First-principles data

According to DFT (PBE), SnZnO2 [P4/nmm] (remark: doubtful: it includes the strain energy of another functional's geometry) has a heat of formation of -1.10 eV/atom.

According to optB86b-vdW, Pt2AlCu9 [P4/mmm] (remark: doubtful: it includes the strain energy of another functional's geometry) has a heat of formation of -0.15 eV/atom.

At the DFT (PBEsol) level, ordered Ga0.5Al0.5P [Cm, no. 8] (Cm chemical order, 44% hetero-pairs) shows a heat of formation of -0.48 eV/atom.

According to r2SCAN+D4, Ga6Se5S [Cm, no. 8] (remark: doubtful: it includes the strain energy of another functional's geometry) has a heat of formation of -0.70 eV/atom.

According to DFT (PBE), SbGaPAs [Pm, no. 6] has a heat of formation of 0.01 eV/atom.

According to DFT (PBEsol), PbLaAl2O6 [R32, no. 155] has a heat of formation of -2.66 eV/atom.

According to DFT (PBE), Cd8Se2Te3S3 [Pm, no. 6] has a heat of formation of -0.54 eV/atom.

According to r2SCAN meta-GGA, PtNi3Ti2Si2 [Pm, no. 6] (remark: doubtful: it includes the strain energy of another functional's geometry) has a heat of formation of -0.65 eV/atom.

At the DFT (PBEsol) level, CdFeOTe [Cmmm, no. 65] shows a heat of formation of 0.08 eV/atom.

According to DFT (PBE), SrFePt [Imma, no. 74] (remark: doubtful: it includes the strain energy of another functional's geometry) has a heat of formation of -0.24 eV/atom.

At the PBE+U level, Cr3FeO6 [Cmc21, no. 36] shows a heat of formation of -2.00 eV/atom.

At the vdW-DF-cx level, TaWCo6 [P4/mmm] shows a heat of formation of -0.20 eV/atom.

As measured, HfO2 (P21/c) has a formation enthalpy of -1140 kJ/mol (monoclinic, 298 K). At the SevenNet-0+D3(BJ) (machine-learned potential) level, monoclinic hafnium oxide [P21/c, no. 14] shows a heat of formation of -3.67 eV/atom.

According to DFT (PBEsol), Ge3STe2 [I4/mmm, no. 139] has a heat of formation of -0.10 eV/atom.

According to MACE-MPA-0 (machine-learned potential), Sb7As [R3m, no. 160] has a heat of formation of 0.01 eV/atom.

At the SevenNet-0+D3(BJ) (machine-learned potential) level, RbLiBi2O4 [C2, no. 5] shows a heat of formation of -1.43 eV/atom.